r2SCAN predicts that a neutral vacancy on the phosphorus sublattice in ordered In₁.₅Al₀.₅NP (Amm2) (32 atoms per supercell, pure elements as reference) has a ΔEf of 1.2 eV.